Simulation summary

Compound  Space group  Theory  Theoretical band-gap energy [eV]  observed
Hf4ZrC5  I4/m  PBEsol  0.00  -
Sr3Tl2O6  Pbam, orthorhombic  r2SCAN  1.12  -
IrY3O6  R-3, rhombohedral  r2SCANh  3.54  -
Ni2Li4Si3O10  C2/c, monoclinic  r2SCAN+U  3.62  -
palmierite-type barium orthovanadate  -  HSE06  5.40  optical gap 4.0 eV (rhombohedral, fundamental absorption boundary, optical absorption)
In31ScTe32S16  Cm, monoclinic  HSEsol  1.87  -
TlRbSe3  Cmc2_1, orthorhombic  HSE06  1.29  -
Cr8GaY7Te8O48  P-1, triclinic  r2SCAN+U  2.67  -